DD-r2SCAN run on diamond cubic Si [Fd-3m], As on Si's site next to a vacancy of Si, net spin 1 μB at charge 0 and 0 μB at charge -1 (remark: the spin is unsure; a lower electronic state was found; such values missed their lab check) finished: relaxation energy (charge 0, from the geometry of charge -1) = 0.30 eV, Huang Rhys factor (charge 0, from the geometry of charge -1) = 18, effective phonon energy (charge 0, along the 0/-1 configuration coordinate) = 17 meV, relaxation energy (charge -1, from the geometry of charge 0) = 0.28 eV, Huang Rhys factor (charge -1, from the geometry of charge 0) = 18, effective phonon energy (charge -1, along the 0/-1 configuration coordinate) = 15 meV
r2SCAN+rVV10 run on Si40O40N18C10H14 model of amorphous SiOCN with 11 at.% hydrogen, reaction Si-C + H2 → Si-H + H-C of one molecule with one Si-C bond, at one 1.99 Å bond picked for a low transition state, with the attacked Si bonded to 2 O, 1 N and 1 C, and the leaving C to 4 Si at angles of 101°, 109° and 119° to the bond, in the product (remark: the glass is a bond-switching model) finished: Bader charge of the attacked Si = 3.10 e, Bader charge of the leaving C = -2.14 e, Bader charge of the molecule's attacking H = -0.66 e, Bader charge of the transferred H = 0.05 e
r2SCAN+rVV10 run on 1T-ZrS2 monolayer, free-standing, with one top-side S point vacancy and one Nb atom, at the transition state for passing through finished: deformation energy of the sheet = 4.15 eV
DD-PBE0 on HSE06 geometries run on ZnO, substitutional As impurity at the Zn site, charge +2, spin 1/2, about C3v symmetry, nucleus: O with 1 As at 1.86 Å and 3 Zn at 2.09 to 2.14 Å, 1.86 Å from the atom with the most spin, mean of 3 alike (remark: this charge is never the stable one) finished: isotropic ¹⁷O hyperfine coupling a = -167 MHz, axial ¹⁷O hyperfine coupling b (A∥ = a + 2b) = -27.6 MHz, quadrupole coupling eQVzz/h of ¹⁷O = -5.30 MHz, net spin on the atom (in its Voronoi cell) = 0.169 electrons
HSE06 on r2SCAN geometries run on InGaZnO4 with an amorphous structure, O atom (bonded to 2 In, 1 Ga and 1 Zn; 2.64 Å from the defect) at an O vacancy holding one H (charge -1; as H on metal; the missing O was bonded to 3 In and 1 Zn; nearest metals Zn at 1.7 Å, In at 2.0 Å, In at 2.3 Å, In at 2.3 Å and Zn at 3.0 Å) (remark: such values missed their lab check; a learned potential made the glass; it may ionize in a larger cell; metals trap two of the electrons, and in HSE06 such forms are almost never as stable as charge +1) finished: quadrupole coupling C_Q of ¹⁷O = 3.69 MHz
harmonic transition-state theory on rev-vdW-DF2 run on surface reaction SiH2Cl2(ads) → SiHCl2(ads) + H(ads) on CoSi(100) (Co/Si termination, Co precoverage 20.5 nm⁻²), 1.17 nm² cell (remark: this method missed its lab check on clean surfaces' barriers; the saddle is mainly another motion than the bond's breaking; further bonds break past the saddle) finished: log10 of the reaction probability per collision from the gas (300 °C) = 0.0
rev-vdW-DF2 run on reaction MoCl5(g) + Si2Cl6(g) + 11/2 H2(g) → MoSi2(s) + 11 HCl(g) (remark: this method missed its lab check, putting depositions too far uphill) finished: electronic reaction energy = 3.60 eV, reaction free energy with each gas at 1 bar (200 °C) = 1.19 eV, reaction free energy with each gas at 1 bar (300 °C) = 0.69 eV, reaction free energy with each gas at 1 bar (400 °C) = 0.20 eV
LAK on r2SCAN geometries run on a-InGaZnO (In:Ga:Zn = 3:1:1), O atom (bonded to 3 In and 1 Zn; 1.70 Å from the defect) at an O vacancy (charge +2; the missing O was bonded to 2 In and 2 Zn; nearest metals In at 2.2 Å, In at 2.3 Å, Zn at 2.4 Å, Zn at 2.8 Å and Zn at 3.0 Å) (remark: such values missed their lab check; a learned potential made the glass) finished: quadrupole coupling C_Q of ¹⁷O = 2.48 MHz
one-shot HSE06 on r2SCAN+rVV10 orbitals and geometries run on isolated slab of 8 cation layers cleaved from bulk Fm-3m fluorite CeO2 parallel to (110), with 2 × (O replaced by 2 F) on each face per 42 Å² cell (remark: not checked against measurements) finished: surface energy (mean of both faces, relative to the crystal and free HF and H2O at 0 K) = -0.39 J/m², energy relative to the bulk cubic (fluorite, Fm-3m) phase and free HF and H2O at 0 K = -127.2 meV per cation, energy change from the bare film (per O replaced by 2 F, taking up HF and giving off H2O, negative if favorable) = -2.020 eV, change in ionisation energy from the bare film (from the bulk band edge, mean of both faces) = 3.94 eV
rev-vdW-DF2 run on CO adsorbed on Si-terminated MnP-type RhSi(011) (axes b < a < c) finished: shortest bond from adsorbate C to surface Rh = 2.01 Å, C-O bond length within the adsorbate = 1.17 Å
ωB97M-V//ωB97X-D3(BJ) run on the gas-phase dissociation Zn(NEt2)2 → Zn(NEt2) + NEt2 (remark: not checked against measurements) finished: bond dissociation energy at 0 K = 3.15 eV
rev-vdW-DF2//r2SCAN+rVV10 run on SiH4 adsorbed on bare α-Al2O3(0001), coverage 0.73 per nm², intact (remark: not checked against measurements; at best metastable, as a reacted form is lower in r2SCAN+rVV10) finished: adsorption energy (negative if bound) = -0.48 eV